monoclinic Ba4SbS2 (space group P21/m) | PBEsol | density of states within about 0.4 eV of the Fermi level: 0.571 states/eV per atom